Calculated properties

orthorhombic ordered Hf$_{3}$Te$_{1.5}$Se$_{0.5}$ (space group Amm2) was studied in DFT-LDA (remark: doubtful: it includes the strain energy of another functional's geometry), where its enthalpy of mixing ΔH$_{mix}$ from the I4/mmm end members Hf$_{3}$Te$_{2}$ and Hf$_{3}$Se$_{2}$ equals 8.691 meV/atom.